Simulation summary

Within LAK on r²SCAN geometries, an O atom (bonded to 1 In and 3 Zn; 3.50 Å from the defect) at an O vacancy (charge 0; the missing O was bonded to 2 In and 2 Zn; nearest metals Zn at 1.6 Å, Zn at 1.7 Å, In at 1.9 Å, In at 2.6 Å and Ga at 3.4 Å) in amorphous InGaZnO_x (In/Ga/Zn molar ratio 2/1/2) (remark: such values missed their lab check; a learned potential made the glass) is found to have an electric quadrupole coupling constant C_Q of the O-17 nucleus of -2.21 MHz. An O atom (bonded to 1 Ga and 2 Zn; 3.32 Å from the defect) at an O vacancy holding one H (charge +1; as H on metal; the missing O was bonded to 2 In and 2 Zn; nearest metals In at 1.9 Å, In at 2.4 Å, Zn at 2.8 Å, Zn at 2.8 Å and Zn at 3.0 Å) in a-InGaZnO4 (cooling rate 270 K/ps) was studied in HSE06 on r²SCAN geometries (remark: such values missed their lab check; a learned potential made the glass), where its electric quadrupole coupling constant C_Q of the O-17 nucleus equals 4.29 MHz. Within DFT-r2SCAN, an O atom (bonded to 3 In; 2.73 Å from the defect) at an O vacancy holding two H (charge 0; as two H on metals; the missing O was bonded to 4 In; nearest metals In at 2.2 Å, In at 2.2 Å, In at 2.2 Å, In at 2.3 Å and In at 3.7 Å) in amorphous In-Ga-Zn oxide (In:Ga:Zn = 4:1:1) (remark: such values missed their lab check; a learned potential made the glass; includes a lasting rearrangement of the glass) is found to have an electric quadrupole coupling constant C_Q of the O-17 nucleus of 5.10 MHz and a η_Q of 0.56. Within HSE06 on r²SCAN geometries, an O atom (bonded to 4 In; 3.84 Å from the defect) at an O vacancy (charge 0; the missing O was bonded to 4 In; nearest metals In at 2.1 Å, In at 2.2 Å, In at 2.6 Å, In at 2.7 Å and Zn at 3.3 Å) in amorphous In-Zn oxide (In:Zn = 5:1) (remark: such values missed their lab check; a learned potential made the glass; the structure isn't a minimum in HSE06) is found to have an electric quadrupole coupling constant C_Q of the O-17 nucleus of -2.84 MHz. An O atom (bonded to 2 Ga and 1 Zn; 2.96 Å from the defect) at an O vacancy (charge 0; the missing O was bonded to 3 Ga; nearest metals Ga at 1.4 Å, Ga at 1.6 Å, Ga at 3.3 Å, Zn at 3.3 Å and Zn at 3.3 Å) in amorphous InGaZnO_x (In/Ga/Zn molar ratio 1/3/2) was studied in LAK on r²SCAN geometries (remark: such values missed their lab check; a learned potential made the glass), where its electric quadrupole coupling constant C_Q of the O-17 nucleus equals 4.95 MHz. An O atom (bonded to 2 In and 2 Zn; 2.84 Å from the defect) at an O vacancy (charge +2; the missing O was bonded to 1 Ga and 2 Zn; nearest metals Zn at 2.4 Å, Ga at 2.5 Å, Zn at 2.7 Å, Zn at 3.0 Å and Zn at 3.4 Å) in amorphous InGaZnO_x (In/Ga/Zn molar ratio 5/1/3) was studied in DFT-r2SCAN (remark: such values missed their lab check; a learned potential made the glass; includes a lasting rearrangement of the glass), where its electric quadrupole coupling constant C_Q of the O-17 nucleus equals -1.59 MHz and its η_Q equals 0.64. An O atom (bonded to 2 In and 1 Ga; to 3 In and 1 Ga without the defect; 3.88 Å from the defect) at an O vacancy (charge +2; the missing O was bonded to 2 In and 1 Ga; nearest metals In at 2.3 Å, Ga at 2.4 Å, In at 2.4 Å, In at 2.7 Å and Ga at 3.5 Å) in amorphous In-Ga-Zn oxide (In:Ga:Zn = 2:1:1) was studied in HSE06 on r²SCAN geometries (remark: such values missed their lab check; a learned potential made the glass; includes a lasting rearrangement of the glass; the sign means little, as η is near 1), where its electric quadrupole coupling constant C_Q of the O-17 nucleus equals 5.21 MHz. An O atom (bonded to 1 Ga and 2 Zn at 1.84 to 1.99 Å) in a-GaZnO (Ga:Zn = 1:2) (quenched, defect-free, sample ID 1) was studied in HSE06 on r²SCAN geometries (remark: such values missed their lab check; a learned potential made the glass), where its electric quadrupole coupling constant C_Q of the O-17 nucleus equals 3.74 MHz. Within HSE06 on r²SCAN geometries, an O atom (bonded to 1 In and 2 Zn; 2.60 Å from the defect) at an O vacancy (charge +2; the missing O was bonded to 2 In and 2 Zn; nearest metals Zn at 1.9 Å, In at 2.2 Å, In at 2.3 Å, Zn at 2.5 Å and In at 3.6 Å) in amorphous InGaZnO_x (In/Ga/Zn molar ratio 3/1/2) (remark: such values missed their lab check; a learned potential made the glass) is found to have an electric quadrupole coupling constant C_Q of the O-17 nucleus of 2.93 MHz. Within HSE06 on r²SCAN geometries, an O atom (bonded to 1 Ga and 3 Zn; 2.84 Å from the defect) at an O vacancy (charge +2; the missing O was bonded to 1 Ga and 3 Zn; nearest metals Zn at 2.1 Å, Zn at 2.2 Å, Zn at 2.3 Å, Ga at 2.4 Å and Zn at 3.5 Å) in amorphous Ga-Zn oxide (Ga:Zn = 1:5) (remark: such values missed their lab check; a learned potential made the glass; includes a lasting rearrangement of the glass) is found to have an electric quadrupole coupling constant C_Q of the O-17 nucleus of -4.65 MHz. An O atom (bonded to 1 In and 3 Zn; 2.54 Å from the defect) at interstitial H (charge -1; as a hydroxyl; nearest metals Zn at 2.2 Å, Zn at 2.3 Å, Zn at 2.4 Å, Zn at 2.6 Å and In at 2.8 Å) in a-InZnO (In:Zn = 1:3) was studied in HSE06 on r²SCAN geometries (remark: such values missed their lab check; a learned potential made the glass; it may ionize in a larger cell; metals trap two of the electrons, and in HSE06 such forms are almost never as stable as charge +1), where its electric quadrupole coupling constant C_Q of the O-17 nucleus equals 2.82 MHz. Within LAK on r²SCAN geometries, an O atom (bonded to 4 In; 2.78 Å from the defect) at interstitial H (charge -1; as H on metal; nearest metals In at 1.8 Å, In at 2.2 Å, In at 2.8 Å, In at 3.4 Å and In at 3.5 Å) in amorphous In2O3 (a-In2O3) (remark: such values missed their lab check; a learned potential made the glass; usually not the lowest form at this charge) is found to have an electric quadrupole coupling constant C_Q of the O-17 nucleus of -1.85 MHz. Within LAK on r²SCAN geometries, an O atom (bonded to 3 In and 1 Ga; 3.94 Å from the defect) at interstitial H (charge -1; as H on metal; nearest metals In at 1.8 Å, Ga at 2.1 Å, In at 2.3 Å, Ga at 3.3 Å and In at 3.4 Å) in a-InGaO (In:Ga = 1:1) (remark: such values missed their lab check; a learned potential made the glass; usually not the lowest form at this charge; the sign means little, as η is near 1) is found to have an electric quadrupole coupling constant C_Q of the O-17 nucleus of -1.77 MHz. Within DFT-r2SCAN, an O atom (bonded to 3 In at 2.10 to 2.22 Å) in a-InGaO (In:Ga = 3:1) (quenched, defect-free, sample ID 2) (remark: such values missed their lab check; a learned potential made the glass) is found to have an electric quadrupole coupling constant C_Q of the O-17 nucleus of 4.59 MHz and a η_Q of 0.22. An O atom (bonded to 3 In; to 4 In without the defect; 2.84 Å from the defect) at interstitial H (charge -1; as H on metal; nearest metals In at 1.7 Å, In at 1.9 Å, In at 2.7 Å, In at 2.8 Å and In at 3.4 Å) in a-InZnO (In:Zn = 1:1) was studied in LAK on r²SCAN geometries (remark: such values missed their lab check; a learned potential made the glass; usually not the lowest form at this charge), where its electric quadrupole coupling constant C_Q of the O-17 nucleus equals 3.67 MHz. Within HSE06 on r²SCAN geometries, an O atom (bonded to 2 In and 2 Zn at 1.92 to 2.27 Å) in amorphous InGaZnO_x (In/Ga/Zn molar ratio 4/2/3) (quenched, defect-free, sample ID 5) (remark: such values missed their lab check; a learned potential made the glass) is found to have an electric quadrupole coupling constant C_Q of the O-17 nucleus of 3.68 MHz. An O atom (bonded to 4 Zn; 3.61 Å from the defect) (the higher in coupling of 2 such) at interstitial H (charge +1; as a hydroxyl; nearest metals Zn at 2.3 Å, Zn at 2.4 Å, Zn at 2.4 Å, Zn at 2.6 Å and Zn at 2.7 Å) in amorphous InGaZnO_x (In/Ga/Zn molar ratio 1/1/4) was studied in DFT-r2SCAN (remark: such values missed their lab check; a learned potential made the glass; includes a lasting rearrangement of the glass), where its electric quadrupole coupling constant C_Q of the O-17 nucleus equals 2.15 MHz and its η_Q equals 0.71. An O atom (bonded to 2 In and 1 Ga at 1.79 to 2.20 Å) in amorphous InGaZnO_x (In/Ga/Zn molar ratio 2/1/3) (quenched, defect-free, sample ID 2) was studied in DFT-r2SCAN (remark: such values missed their lab check; a learned potential made the glass), where its electric quadrupole coupling constant C_Q of the O-17 nucleus equals 4.87 MHz and its η_Q equals 0.45. An O atom (bonded to 2 In and 1 Ga; 2.78 Å from the defect) at interstitial H (charge +1; as a hydroxyl; nearest metals Zn at 2.4 Å, In at 2.6 Å, Ga at 2.7 Å, In at 3.1 Å and In at 3.1 Å) in amorphous In-Ga-Zn oxide (In:Ga:Zn = 3:1:1) was studied in LAK on r²SCAN geometries (remark: such values missed their lab check; a learned potential made the glass), where its electric quadrupole coupling constant C_Q of the O-17 nucleus equals 3.43 MHz. Within LAK on r²SCAN geometries, an O atom (bonded to 3 Ga; 2.63 Å from the defect) at an O vacancy holding one H (charge -1; as H on metal; the missing O was bonded to 3 Ga; nearest metals Ga at 1.7 Å, Ga at 1.9 Å, Ga at 2.2 Å, Ga at 2.7 Å and Ga at 3.2 Å) in amorphous Ga2O3 (a-Ga2O3) (remark: such values missed their lab check; a learned potential made the glass; metals trap two of the electrons, and in HSE06 such forms are almost never as stable as charge +1) is found to have an electric quadrupole coupling constant C_Q of the O-17 nucleus of 6.40 MHz. Within DFT-r2SCAN, an O atom (bonded to 2 In and 2 Zn; 3.64 Å from the defect) at an O vacancy (charge 0; the missing O was bonded to 1 In and 3 Zn; nearest metals In at 1.6 Å, Zn at 1.8 Å, Zn at 2.3 Å, Zn at 2.4 Å and Ga at 3.6 Å) in amorphous InGaZnO_x (In/Ga/Zn molar ratio 1/1/2) (remark: such values missed their lab check; a learned potential made the glass) is found to have an electric quadrupole coupling constant C_Q of the O-17 nucleus of -3.36 MHz and a η_Q of 0.66.